Calculated properties

With DFT (r2SCAN), we obtain for a sheet of AlCl3 (under +1% of biaxial strain in its plane) a calculated widest gap in the density of states around EF of 6.314 eV and a calculated HOMO-LUMO gap of 6.314 eV.
With DFT (LDA), we obtain for an O substitutional on N (ON) (site 2 of 7) in Sc₂In₃Al₂N₇ [No. 160] (dopant: O, 14.3%) a calculated widest gap in the density of states around EF of 0.554 eV and a calculated HOMO-LUMO gap of 0.000 eV.
With DFT-PBEsol, we obtain for a neutral Al interstitial in wurtzite AlAs [P63mc] (36-atom cell) a calculated widest gap in the density of states around EF of 0.787 eV and a calculated HOMO-LUMO gap of 0.000 eV. As measured, undoped AlAs (F-43m) has a band gap of 2.17 eV (298 K).
Calculations on SiGe [C2/m] (under -1% of biaxial strain in the (11-20) plane ({110} on the underlying cubic axes)) with HSEsol yield a calculated widest gap in the density of states around EF of 0.891 eV and a calculated HOMO-LUMO gap of 0.891 eV. Experimentally, Si0.5Ge0.5 (alloy, amorphous) has an optical gap of 1.43 eV (film, hydrogenated a-Si,Ge:H, about 50 at.% Ge, magnetron sputtered, Tauc plot).
Calculations on Zn3SSeTe [P3m1] with DFT-PBE yield a calculated widest gap in the density of states around EF of 0.431 eV and a calculated HOMO-LUMO gap of 0.431 eV.
With r2SCAN+D4, we obtain for an As substitutional on S (AsS) in rock-salt MgS [No. 225] (dopant: As, 12.5%) a calculated widest gap in the density of states around EF of 2.123 eV and a calculated HOMO-LUMO gap of 0.000 eV.
Calculations on a neutral Sb-on-Te antisite (SbTe) (next to 1 Bi and 2 In) in a sheet of Bi₂InSbTe₆ (20-atom supercell) with PBE0@PBE (remark: doubtful) yield a calculated widest gap in the density of states around EF of 0.783 eV.
Calculations on ZrPtGe [No. 216] with r2SCAN+rVV10 yield a calculated widest gap in the density of states around EF of 1.384 eV and a calculated HOMO-LUMO gap of 1.384 eV.
With PBE+D3, we obtain for a Ge substitutional on Ga (GeGa) (site 2 of 3) in ordered Ga₀.₅Al₀.₅N [No. 156] (dopant: Ge, 11.1%) a calculated widest gap in the density of states around EF of 2.335 eV and a calculated HOMO-LUMO gap of 0.000 eV.
Calculations on a neutral Si vacancy (site 1 of 2) in GeSi5N8 [I-4] (28-atom cell) with SCAN yield a calculated widest gap in the density of states around EF of 2.579 eV and a calculated HOMO-LUMO gap of 0.537 eV.
With DFT-PBE, we obtain for an O substitutional on As (OAs) in a sheet of BAs (1 out of 16) a calculated widest gap in the density of states around EF of 0.728 eV and a calculated HOMO-LUMO gap of 0.077 eV.
Calculations on ordered AlP₀.₅As₀.₅ [No. 115] with DFT (r2SCAN) yield a calculated widest gap in the density of states around EF of 1.591 eV and a calculated HOMO-LUMO gap of 1.591 eV.
Calculations on a neutral N vacancy defect (VN) (next to 1 Al, 2 Sc and 3 Y) in Y₂ScAlN₄ [No. 10] (32-atom supercell) with TPSS yield a calculated widest gap in the density of states around EF of 0.626 eV and a calculated HOMO-LUMO gap of 0.000 eV.
With DFT (r2SCAN), we obtain for a neutral Nb-on-Y antisite (site 1 of 2) in Y2TaNbO8 [C2] (24-atom cell) a calculated widest gap in the density of states around EF of 2.811 eV and a calculated HOMO-LUMO gap of 0.434 eV.
With DFT (r2SCAN), we obtain for a neutral N vacancy in rock-salt InN [Fm-3m] (32-atom cell) a calculated widest gap in the density of states around EF of 0.234 eV and a calculated HOMO-LUMO gap of 0.000 eV. In the lab, undoped InN (wurtzite, P63mc) shows a band gap of 0.7 eV (298 K, approximate).
Calculations on an O substitutional on N (ON) (next to 6 Sc) in Sc₅AlN₆ [No. 12] (1 out of 12) with PBE+D2 yield a calculated widest gap in the density of states around EF of 0.383 eV and a calculated HOMO-LUMO gap of 0.000 eV.